{"compound": "TiCo10B3", "space_group": "Fm-3m", "method": "DFT (r2SCAN)", "nearest-neighbour bond length d(Co–B) [Å]": 2.05, "nearest-neighbour bond length d(Ti–Co) [Å]": 2.38}
{"compound": "Zr5Ru3", "space_group": "P4/mmm", "method": "DFT (r2SCAN)", "average partial charge on zirconium by Bader partitioning [e]": 1.04, "average partial charge on ruthenium by Bader partitioning [e]": -1.65}
{"compound": "SrAu11Ge", "space_group": "C2/m", "method": "DFT (r2SCAN)", "reflectance at 450 nm [%]": 51, "reflectance at 550 nm [%]": 63, "reflectance at 633 nm [%]": 68, "reflectance at 650 nm [%]": 69}
{"compound": "Fe6Ge2P", "space_group": "P-62m", "method": "DFT (r2SCAN)", "interband ε_2 at 0.5 eV": 39, "interband ε_2 at 0.75 eV": 33, "interband ε_2 at 1 eV": 42, "interband ε_2 at 1.25 eV": 38, "interband ε_2 at 1.5 eV": 33, "interband ε_2 at 2 eV": 26}
{"compound": "Ni2PdPt2", "space_group": "C2/m", "method": "DFT (r2SCAN)", "fractional change in magnetic moment per fractional change in volume": 0.39, "bulk modulus −V(∂P/∂V) [GPa]": 212}
{"compound": "Tl2OsBr4F2", "space_group": "C2/m", "method": "r2SCAN+rVV10", "n(Tl 6s) per atom summed over filled states": 2.0, "barycentre of the filled part of the Tl 6s band referenced to the valence band edge E_v [eV]": -4.16, "n(Tl 6p) per atom summed over filled states": 0.6, "barycentre of the filled part of the Tl 6p band referenced to the valence band edge E_v [eV]": -3.15, "n(Os 5d) per atom summed over filled states": 5.9, "barycentre of the filled part of the Os 5d band referenced to the valence band edge E_v [eV]": -3.31}
{"compound": "KCaPdF6", "space_group": "Imma", "method": "DFT (r2SCAN)", "computed direct gap E_g^dir [eV]": 1.64}
{"compound": "Sr2CaInO", "space_group": "P4/mmm", "method": "r2SCAN+rVV10", "interband ε_2 at 3 eV": 8.5, "interband ε_2 at 5 eV": 3.4}